Computed values

crystal	symmetry	functional	theoretical Eg (1L) [eV]
BaMgBiI	R-3m	HSE06	1.76
ZrSnBr6	C2/m	HSE06	2.62